Calculated properties

Ni3PS (space group P21/m)
functional: DFT (r2SCAN)
Ni 3d orbital occupancy per atom: 8.8
Ni 3d-band center vs. EF (occupied states): -2.45 eV
P 3p orbital occupancy per atom: 3.8
P 3p-band center vs. EF (occupied states): -5.41 eV
S 3p orbital occupancy per atom: 4.6
S 3p-band center vs. EF (occupied states): -5.14 eV

hexagonal AlTaZr2B8 (space group P6/mmm, No. 191)
functional: DFT (r2SCAN)
Zr 4d orbital occupancy per atom: 3.0
Zr 4d-band center vs. EF (occupied states): -3.83 eV
Ta 5d orbital occupancy per atom: 3.9
Ta 5d-band center vs. EF (occupied states): -5.04 eV
Al 3p orbital occupancy per atom: 1.4
Al 3p-band center vs. EF (occupied states): -8.27 eV

cubic Mg24Ho5 (space group I-43m, No. 217)
functional: DFT (r2SCAN)
Ho 5d orbital occupancy per atom: 2.8
Ho 5d-band center vs. EF (occupied states): -1.27 eV

hexagonal Zn6Nd2Ge3 (space group P-62m, No. 189)
functional: DFT (r2SCAN)
Ge 4p orbital occupancy per atom: 3.7
Ge 4p-band center vs. EF (occupied states): -3.38 eV

BaRu2Ga2C (space group P4/mmm)
functional: DFT (r2SCAN)
Ba 5p orbital occupancy per atom: 5.9
Ba 5p-band center vs. EF (occupied states): -13.35 eV
Ru 4d orbital occupancy per atom: 7.2
Ru 4d-band center vs. EF (occupied states): -2.80 eV
Ga 4s orbital occupancy per atom: 1.3
Ga 4s-band center vs. EF (occupied states): -6.55 eV

monoclinic Pu2PaCs3Se6 (space group C2/m, No. 12)
functional: r2SCAN+rVV10
Cs 5p orbital occupancy per atom: 6.0
Cs 5p-band center vs. EF (occupied states): -10.31 eV
Pa 6d orbital occupancy per atom: 2.4
Pa 5f orbital occupancy per atom: 1.8
Pa 5f-band center vs. EF (occupied states): -1.39 eV
Pu 6d orbital occupancy per atom: 1.8

Fe3SnV2(PO4)6 (space group P1)
functional: r2SCAN+U
V 3d orbital occupancy per atom: 3.2
V 3d-band center vs. EF (occupied states): -1.95 eV
P 3p orbital occupancy per atom: 1.0
P 3p-band center vs. EF (occupied states): -7.18 eV
O 2p orbital occupancy per atom: 5.1
O 2p-band center vs. EF (occupied states): -4.95 eV

triclinic C10H14CuN2O7S2 (space group P-1, No. 2)
functional: r2SCAN+rVV10
N 2p orbital occupancy per atom: 3.6
VBM-referenced center of mass of the occupied N 2p partial DOS: -5.30 eV
H 1s orbital occupancy per atom: 0.5
VBM-referenced center of mass of the occupied H 1s partial DOS: -6.26 eV
Cu 3d orbital occupancy per atom: 9.3
VBM-referenced center of mass of the occupied Cu 3d partial DOS: -2.05 eV

hexagonal LaAu3(CN)6·3H2O (space group P6_3/mcm, No. 193)
functional: r2SCAN+rVV10
H 1s orbital occupancy per atom: 0.4
VBM-referenced center of mass of the occupied H 1s partial DOS: -8.42 eV

triclinic V2OF5 (space group P1, No. 1)
functional: r2SCAN+U
V 3d orbital occupancy per atom: 2.9
VBM-referenced center of mass of the occupied V 3d partial DOS: -3.14 eV
O 2p orbital occupancy per atom: 4.6
VBM-referenced center of mass of the occupied O 2p partial DOS: -3.91 eV
F 2p orbital occupancy per atom: 5.6
VBM-referenced center of mass of the occupied F 2p partial DOS: -4.96 eV

orthorhombic Sn3Ca2 (space group Cmce, No. 64)
functional: DFT (r2SCAN)
Sn 5s orbital occupancy per atom: 1.6
Sn 5s-band center vs. EF (occupied states): -7.20 eV
Sn 5p orbital occupancy per atom: 3.2
Sn 5p-band center vs. EF (occupied states): -2.53 eV

TlGaSiO4 (space group P31c)
functional: DFT (r2SCAN)
Tl 6s orbital occupancy per atom: 1.9
VBM-referenced center of mass of the occupied Tl 6s partial DOS: -2.30 eV
Tl 6p orbital occupancy per atom: 0.4
VBM-referenced center of mass of the occupied Tl 6p partial DOS: -2.33 eV
Ga 4s orbital occupancy per atom: 0.4
VBM-referenced center of mass of the occupied Ga 4s partial DOS: -6.79 eV

Nb4SnGeC2 (space group P-6m2)
functional: DFT (r2SCAN)
Nb 4d orbital occupancy per atom: 4.1
Nb 4d-band center vs. EF (occupied states): -3.31 eV
Sn 5s orbital occupancy per atom: 1.4
Sn 5s-band center vs. EF (occupied states): -8.02 eV
Sn 5p orbital occupancy per atom: 2.7
Sn 5p-band center vs. EF (occupied states): -3.69 eV

tetragonal Al4GaCo2Zr (space group I4/mmm, No. 139)
functional: DFT (r2SCAN)
Ga 4p orbital occupancy per atom: 2.1
Ga 4p-band center vs. EF (occupied states): -3.23 eV
Al 3p orbital occupancy per atom: 2.2
Al 3p-band center vs. EF (occupied states): -3.94 eV

monoclinic AlMnLi4O6 (space group C2, No. 5)
functional: r2SCAN+U
Mn 3d orbital occupancy per atom: 4.8
Mn 3d-band center vs. EF (occupied states): -3.65 eV
Al 3p orbital occupancy per atom: 0.6
Al 3p-band center vs. EF (occupied states): -3.66 eV
O 2p orbital occupancy per atom: 5.1
O 2p-band center vs. EF (occupied states): -2.24 eV

Y3Mg3RhPtCu (space group P-6)
functional: DFT (r2SCAN)
Y 4d orbital occupancy per atom: 2.2
Y 4d-band center vs. EF (occupied states): -2.17 eV
Rh 4d orbital occupancy per atom: 8.6
Rh 4d-band center vs. EF (occupied states): -2.36 eV
Pt 5d orbital occupancy per atom: 9.1
Pt 5d-band center vs. EF (occupied states): -3.53 eV

rhombohedral SrNiSe2O8 (space group R-3, No. 148)
functional: r2SCAN+U
Ni 3d orbital occupancy per atom: 8.2
VBM-referenced center of mass of the occupied Ni 3d partial DOS: -2.03 eV
Se 4p orbital occupancy per atom: 1.4
VBM-referenced center of mass of the occupied Se 4p partial DOS: -5.59 eV
O 2p orbital occupancy per atom: 4.9
VBM-referenced center of mass of the occupied O 2p partial DOS: -2.51 eV

monoclinic Ti3HfSc2N6 (space group C2/m, No. 12)
functional: DFT (r2SCAN)
Sc 3d orbital occupancy per atom: 1.6
Sc 3d-band center vs. EF (occupied states): -4.32 eV
Hf 5d orbital occupancy per atom: 2.3
Hf 5d-band center vs. EF (occupied states): -4.85 eV
Ti 3d orbital occupancy per atom: 2.4
Ti 3d-band center vs. EF (occupied states): -3.83 eV

trigonal Fr3IBr2 (space group P-3m1, No. 164)
functional: r2SCAN+rVV10
I 5p orbital occupancy per atom: 5.7
VBM-referenced center of mass of the occupied I 5p partial DOS: -0.18 eV
Br 4p orbital occupancy per atom: 5.8
VBM-referenced center of mass of the occupied Br 4p partial DOS: -0.73 eV

orthorhombic NpGdSe4 (space group Imm2, No. 44)
functional: r2SCAN+rVV10
Se 4p orbital occupancy per atom: 4.4
Se 4p-band center vs. EF (occupied states): -2.61 eV

monoclinic AuIrSb4 (space group P2_1/c, No. 14)
functional: DFT (r2SCAN)
Sb 5p orbital occupancy per atom: 3.3
Sb 5p-band center vs. EF (occupied states): -3.22 eV

triclinic Cu4O9As2
functional: r2SCAN+U
Cu 3d orbital occupancy per atom: 9.2
VBM-referenced center of mass of the occupied Cu 3d partial DOS: -3.10 eV
As 4s orbital occupancy per atom: 0.5
VBM-referenced center of mass of the occupied As 4s partial DOS: -9.12 eV
As 4p orbital occupancy per atom: 1.2
VBM-referenced center of mass of the occupied As 4p partial DOS: -5.19 eV

triclinic C14H15BrO4S (space group P-1, No. 2)
functional: r2SCAN+rVV10
S 3p orbital occupancy per atom: 2.8
VBM-referenced center of mass of the occupied S 3p partial DOS: -4.84 eV
Br 4p orbital occupancy per atom: 5.0
VBM-referenced center of mass of the occupied Br 4p partial DOS: -2.36 eV

orthorhombic AgCa2Si3 (space group Fddd, No. 70)
functional: DFT (r2SCAN)
Ag 4d orbital occupancy per atom: 9.8
Ag 4d-band center vs. EF (occupied states): -5.83 eV
Si 3p orbital occupancy per atom: 3.5
Si 3p-band center vs. EF (occupied states): -3.14 eV

La2Rh3As (space group R-3m)
functional: DFT (r2SCAN)
As 4s orbital occupancy per atom: 1.5
As 4s-band center vs. EF (occupied states): -12.10 eV
As 4p orbital occupancy per atom: 3.5
As 4p-band center vs. EF (occupied states): -4.45 eV

MgZn2Ga6 (space group C2/c)
functional: DFT (r2SCAN)
Zn 3d orbital occupancy per atom: 9.9
Zn 3d-band center vs. EF (occupied states): -7.74 eV
Ga 4s orbital occupancy per atom: 1.2
Ga 4s-band center vs. EF (occupied states): -6.25 eV
Ga 4p orbital occupancy per atom: 2.4
Ga 4p-band center vs. EF (occupied states): -3.71 eV

tetragonal Sn4AuPt3Ca2 (space group P-4m2, No. 115)
functional: DFT (r2SCAN)
Sn 5p orbital occupancy per atom: 3.0
Sn 5p-band center vs. EF (occupied states): -3.43 eV

monoclinic Zn3W2Y4C3 (space group C2/c, No. 15)
functional: DFT (r2SCAN)
Y 4d orbital occupancy per atom: 2.2
Y 4d-band center vs. EF (occupied states): -2.26 eV
W 5d orbital occupancy per atom: 4.9
W 5d-band center vs. EF (occupied states): -2.93 eV
Zn 3d orbital occupancy per atom: 9.9
Zn 3d-band center vs. EF (occupied states): -7.20 eV

monoclinic C13H9ClN2O2 (space group P2_1, No. 4)
functional: r2SCAN+rVV10
C 2p orbital occupancy per atom: 2.7
VBM-referenced center of mass of the occupied C 2p partial DOS: -5.18 eV
H 1s orbital occupancy per atom: 0.7
VBM-referenced center of mass of the occupied H 1s partial DOS: -6.24 eV
O 2p orbital occupancy per atom: 4.6
VBM-referenced center of mass of the occupied O 2p partial DOS: -4.62 eV

trigonal ZrTlLiCl6 (space group P-31c, No. 163)
functional: r2SCAN+rVV10
Tl 6s orbital occupancy per atom: 2.0
VBM-referenced center of mass of the occupied Tl 6s partial DOS: -2.83 eV
Tl 6p orbital occupancy per atom: 0.7
Zr 4d orbital occupancy per atom: 2.4
Cl 3p orbital occupancy per atom: 5.4
VBM-referenced center of mass of the occupied Cl 3p partial DOS: -2.16 eV

Ca3MgIn3 (space group C2/m)
functional: DFT (r2SCAN)
In 5s orbital occupancy per atom: 1.5
In 5s-band center vs. EF (occupied states): -5.35 eV
In 5p orbital occupancy per atom: 3.1
In 5p-band center vs. EF (occupied states): -1.50 eV

monoclinic Pd2AsSe3 (space group C2/m, No. 12)
functional: DFT (r2SCAN)
Pd 4d orbital occupancy per atom: 8.9
Pd 4d-band center vs. EF (occupied states): -3.52 eV
As 4s orbital occupancy per atom: 1.8
As 4s-band center vs. EF (occupied states): -10.51 eV
As 4p orbital occupancy per atom: 3.2
As 4p-band center vs. EF (occupied states): -3.33 eV